{"compound": "InGa2N3", "space_group": "I-4m2, #119", "system": "+2% strain along [001], no Poisson relaxation", "method": "DFT (PBEsol)", "softest optical mode frequency at q = 0 (negative if unstable) [cm-1]": 120.7}
{"compound": "4H-ZnS", "space_group": "P63mc, #186", "system": "-2.25% biaxial strain parallel to (0001), zero out-of-plane strain", "method": "Stillinger-Weber (force field)", "softest optical mode frequency at q = 0 (negative if unstable) [cm-1]": 66.87}
{"compound": "CuInW2O8", "space_group": "P2, #3", "method": "SevenNet-0 (machine-learned potential)", "softest optical mode frequency at q = 0 (negative if unstable) [cm-1]": 63.25}
{"compound": "Ga3BP3Sb", "space_group": "P3m1, #156", "method": "PET-OMat-S (machine-learned potential)", "softest optical mode frequency at q = 0 (negative if unstable) [cm-1]": 40.42}